Calculated properties

## monoclinic GeSiO4 (P21/c), +2% uniaxial deformation along [001]
PBE results
effective mass of electrons: 0.33 mₑ

## layered perovskite KLaTiO4, (001) in-plane biaxial strain of +1.6%, no out-of-plane cell relaxation
LDA results
effective mass of electrons: 0.79 mₑ

## monoclinic CdZn3Te4 (Cm)
GLLB-SC results
effective mass of electrons: 0.10 mₑ

## B2NP (P-6m2)
rSCAN results
effective mass of electrons: 0.13 mₑ

## gamma-Ge3N4 (Fd-3m)
PBEsol results
effective mass of electrons: 0.40 mₑ

## Ga4Se3S (P3m1), -1% uniaxial strain along [1-100]
PBE+D3(BJ) results
effective mass of electrons: 0.14 mₑ

## orthorhombic Ba3HfTi2O9 (Pmm2), -0.8% uniaxial deformation along [010]
PBE results
effective mass of electrons: 0.82 mₑ

## WMoO6 (P4mm)
rSCAN results
remark: doubtful
effective mass of electrons: 0.25 mₑ